DFT results

* dinickel silicide (Pnma), interstitial Cl diffusion, highest-lying saddle configuration for diffusion in 3D, chlorine neighboured by 5 Ni and 2 Si, host nickel dislodged from lattice sites: DFT-r2SCAN nearest Cl–Ni separation 2.04 angstrom, nearest Cl–Si separation 2.39 angstrom, off-centre distance of chlorine from the closest ideal nickel site (vacated) 1.44 angstrom, chlorine hopping distance 1.64 angstrom